Computed values

According to G₀W₀@r²SCAN, with spin-orbit coupling where it matters, at 300 K, orthorhombic perovskite zinc metagermanate (start: r²SCAN, carriers: electrons) has a DOS mass of electrons m<sub>de</sub> from G0W0 quasiparticle bands of 0.26 m₀.